| Formula | Symmetry | System | Theory | Remark | Effective mass of electrons [mₑ] |
|---|---|---|---|---|---|
| InAlGa2O6 | Cm | - | DFT-PBE | - | 0.26 |
| InGaAl2O6 | Cm | - | PBE+D3(BJ) | - | 0.29 |
| WMoSSe3 | Cm | - | DFT (LDA) | doubtful | 0.54 |
| Cu2InAlO4 | R-3m | - | DFT-PBEsol | - | 0.53 |
| SnSiO4 | C2221 | - | DFT (LDA) | - | 0.53 |
| Li2TaNbO6 | R-3 | - | DFT-PBE | - | 0.63 |
| NiTiCl6 | R3 | - | DFT (LDA) | doubtful | 3.27 |
| SnSSe | Pm | ultrathin sheet, 2-layer-thick film | r2SCAN+D3(BJ) | doubtful | 0.35 |
| CdI2-type stannic selenide | - | ultrathin sheet, 1 ML | DFT (LDA) | - | 0.29 |
| NiHfO3 | R-3 | - | DFT-PBE | - | 2.53 |
| BaSrHfSnO6 | I-4 | - | DFT-PBEsol | - | 0.37 |
| Zr2Se3S | Cm | - | DFT-r2SCAN | doubtful | 0.49 |